Computed values

Task: estimate the r2SCAN+rVV10 result for the reaction Co(CO)3(NO) → O* + C3CoNO3* at a full inhibitor layer of aniline (bound by aniline → C6H6N* + ½ H2; 4.5 per nm²) on TiN(100) (clean surface) (surface cell area 1.78 nm²).
Answer: transition-state Bader charge of the reacting Ti atom 1.98 e, transition-state Bader charge of the reacting N atom -0.82 e and transition-state Bader charge of the reacting O atom -0.87 e

Task: estimate the r2SCAN+rVV10 result for the reaction C2H5O* → C2H4O + H* at a full inhibitor layer of ethanol (bound by EtOH → C2H5O* + H*; 5.1 per nm²) on bare TiSi2 (C54) (001) (surface cell area 1.57 nm²) (remark: the slab has a lower form).
Answer: transition-state Bader charge of the reacting Ti atom 1.45 e, transition-state Bader charge of the reacting C atom 0.64 e, transition-state Bader charge of the reacting O atom -1.20 e and transition-state Bader charge of the reacting H atom -0.58 e